| Crystal | Space group | Method | Remark | Energy of mixing ΔE_mix (reference states: Cd4SSe3 and Hg4SSe3, both in space group Amm2) [meV/atom] |
|---|---|---|---|---|
| Cd2Hg2SSe3 | Amm2 | LDA | doubtful: it includes the strain energy of another functional's geometry | 3.547 |